Simulation summary

Q: What does r2SCAN+rVV10 give for a surface W atom (bonded to O and 10 W; 1.2 Å below the surface's top heavy atom; one of 8 alike) of W(110)-(2×1)-O (θ = 1/2, 3-fold hollow sites)?
A: The bond length W-O is 2.04 Å, the shortest bond length W-W is 2.63 Å and the longest bond length W-W is 3.19 Å.